rVV10 predicts that a two-dimensional crystal of Sn<sub>2</sub>VS<sub>6</sub> in R-3, no. 148 (1-layer slab) has a near-Fermi-level density of states (DOS, window half-width ≈ 0.2 eV) of 0.346 states/eV per atom. HISS gives the (100) surface of BaAgSi in Immm (6.7 Å film) (remark: doubtful: it includes the strain energy of another functional's geometry) a surface energy per unit area of 0.73 J/m^2. DFT (PBEsol) gives Rh substituting for Co (next to 4 Ag, 5 Co and 3 Cu) in Co3AgCu2 in Cm (1 in 18) a lattice constant a of 13.31 Å, a b of 2.570 Å, a c-axis length of 4.447 Å, a mean distance between the dopant and its 12 nearest neighbours of 2.603 Å and a per-atom volume change ΔV/V<sub>0</sub> of 0.926 %. DFT (PBEsol) predicts that the (110) facet of Al<sub>2</sub>Ag<sub>5</sub> in I4/mmm, no. 139 (8.7 Å thin film) has a near-Fermi-level density of states (DOS, window half-width ≈ 0.2 eV) of 0.290 states/eV per atom. optB88-vdW predicts that NbW6 in C2/m has a near-Fermi-level density of states (DOS, window half-width ≈ 0.4 eV) of 0.434 states/eV per atom. PBEsol+DMFT predicts that AlCo<sub>2</sub>RuC in P4/mmm, no. 123 has a largest paramagnetic-state d-shell local moment at long times of 0.311 Bohr magnetons and a largest instantaneous d-shell magnetic moment of 1.477 Bohr magnetons. B3LYP predicts that a molybdenum-for-arsenic substitution in Cu<sub>3</sub>As<sub>2</sub>O<sub>8</sub> in P-1, no. 2 (substitution level 1/4) (remark: not the ground state) has a M<sub>tot</sub> per cell of 5 Bohr magnetons and a maximum site-projected spin moment of 0.751 Bohr magnetons. HSE06 hybrid DFT predicts that the (11-20) surface of KPbP in P63mc (8.3 Å film) has a surface energy per unit area of 0.44 J/m^2. HSE06 hybrid DFT gives the (010) facet of AgCs<sub>2</sub>Cl<sub>7</sub> in I4/mmm, no. 139 (7.6 Å thin film) a calculated minimum direct energy gap of 1.998 eV. PET-OMat-S (machine-learned potential) predicts that the (10-10) facet of Sn<sub>6</sub>CuAu<sub>3</sub>Pd<sub>2</sub> in P-3m1, no. 164 (10.9 Å thin film) has a surface energy per unit area of 0.57 J/m^2. MACE-MPA-0 (machine-learned potential) gives AlZn<sub>3</sub>Ca<sub>2</sub> in Cm, no. 8 an E<sub>form</sub> of -0.31 eV per atom. DFT-LDA predicts that the (110) facet of AgMg<sub>3</sub>Ba<sub>4</sub> in P4/mmm, no. 123 (14.8 Å thin film) has an E<sub>vac</sub> − E<sub>F</sub> of 1.45 eV. r2SCAN+rVV10 predicts that a neutral lithium self-interstitial in MnTlLi<sub>2</sub>Br<sub>6</sub> in P-1, no. 2 (pure-element reservoirs, 30-atom supercell) has an E<sub>f</sub> of -2.89 eV. HSE06 hybrid DFT predicts that Hf4ZrSnN8 in Amm2 has an E<sub>form</sub> of -1.40 eV per atom. r2SCAN meta-GGA predicts that a germanium-for-silicon substitution (4-fold site) in Co<sub>3</sub>Si<sub>7</sub> in Im-3m, no. 229 (substitution level 1/28) has a calculated width of the largest electronic gap close to E<sub>F</sub> of 0.252 eV and a calculated E<sub>gap</sub> (HOMO-LUMO) of 0.252 eV. DFT (PBEsol) predicts that the (110) facet of RuCs<sub>2</sub>Cl<sub>6</sub> in Fm-3m, no. 225 (7.2 Å thin film) has a magnetic moment of 0.22 Bohr magnetons per atom. HSE06 hybrid DFT predicts that a neutral vacancy on the calcium sublattice (next to 6 Cu and 6 P) in Zn<sub>2</sub>Cu<sub>2</sub>Ca<sub>3</sub>P<sub>4</sub> in P-3m1, no. 164 (cell size N<sub>atoms</sub> = 33) has a calculated width of the largest electronic gap close to E<sub>F</sub> of 0.648 eV and a calculated E<sub>gap</sub> (HOMO-LUMO) of 0.000 eV. HSE06 hybrid DFT predicts that the (0001) facet of Bi in P6<sub>3</sub>/mmc, no. 194 (10.4 Å thin film) (remark: doubtful: it includes the strain energy of another functional's geometry) has a surface energy per unit area of 0.27 J/m^2. As measured, Bi (phase not stated) has a mean surface energy of 0.5 J/m² (513 K). mBJ gives a nitrogen-for-oxygen substitution (next to 3 Mg and 3 Zn) in ordered Mg<sub>0.25</sub>Zn<sub>0.75</sub>O in P2<sub>1</sub>/m, no. 11 (substitution level 1/16) a M<sub>tot</sub> per cell of 1 Bohr magnetons and a maximum site-projected spin moment of 0.516 Bohr magnetons. r2SCAN meta-GGA predicts that a sodium-for-lithium substitution in Cu<sub>2</sub>LiKBr<sub>4</sub> in I222, no. 23 (substitution level 1/4) has a calculated width of the largest electronic gap close to E<sub>F</sub> of 2.326 eV and a calculated E<sub>gap</sub> (HOMO-LUMO) of 2.326 eV. r2SCAN+rVV10 gives a rhodium-for-copper substitution in wurtz-stannite CdCu<sub>2</sub>SiS<sub>4</sub> (substitution level 1/8) (remark: doubtful: it includes the strain energy of another functional's geometry) a substitution energy of 1.62 eV. MACE-MPA-0 (machine-learned potential) gives RuHfPb<sub>2</sub>O<sub>6</sub> in I4/m, no. 87 an E<sub>form</sub> of -1.92 eV per atom. DFT (PBEsol) predicts that Zn8S5Te3 in P1 has a lattice constant a of 7.944 Å, a b of 7.945 Å and a c-axis length of 13.61 Å. DFT-LDA predicts that Hg<sub>2</sub>Zn<sub>2</sub>SeTe<sub>2</sub>S in P1, no. 1 (remark: doubtful: it includes the strain energy of another functional's geometry) has an energy of mixing ΔE<sub>mix</sub> (reference states: Zn<sub>4</sub>SeTe<sub>2</sub>S and Hg<sub>4</sub>SeTe<sub>2</sub>S, both in space group Cm) of 6.320 meV/atom. HSE06 hybrid DFT gives a thin (010)-oriented layer of CdMg<sub>5</sub>S<sub>6</sub> (film thickness ~11 Å, {110}-oriented with respect to the parent cubic axes, Se in place of the outermost S) an ionization potential of 5.18 eV. PET-OMat-S (machine-learned potential) gives a germanium-for-iron substitution in B2 FeCo (substitution level 1/16) a substitution energy of -0.43 eV. PET-OMat-S (machine-learned potential) predicts that a gallium-for-zinc substitution (site 1 of 2) in Zn<sub>2</sub>CdS<sub>3</sub> in R3m, no. 160 (substitution level 1/8) has a substitution energy of 1.03 eV. r2SCAN meta-GGA gives NiMn<sub>3</sub>Ta<sub>2</sub> in R-3m, no. 166 a near-Fermi-level density of states (DOS, window half-width ≈ 0.4 eV) of 0.861 states/eV per atom. DFT-LDA predicts that an yttrium-for-scandium substitution (12-fold site) in Sc<sub>4</sub>CSe<sub>3</sub> in Cmmm, no. 65 (substitution level 1/16) has a near-Fermi-level density of states (DOS, window half-width ≈ 0.4 eV) of 0.371 states/eV per atom. N12 gives hcp Ru in P6<sub>3</sub>/mmc, no. 194 a near-Fermi-level density of states (DOS, window half-width ≈ 0.4 eV) of 0.828 states/eV per atom. SCAN+rVV10 predicts that a neutral tantalum antisite on the molybdenum site (site 2 of 2) in Mo<sub>2</sub>Ta<sub>2</sub>S<sub>7</sub>Te in P3m1, no. 156 (cell size N<sub>atoms</sub> = 36) has a near-Fermi-level density of states (DOS, window half-width ≈ 0.4 eV) of 0.467 states/eV per atom. MACE-MPA-0 (machine-learned potential) gives the (001) facet of ScSbO<sub>4</sub> in P2<sub>1</sub>/c, no. 14 (5.3 Å thin film) a surface energy per unit area of 1.17 J/m^2.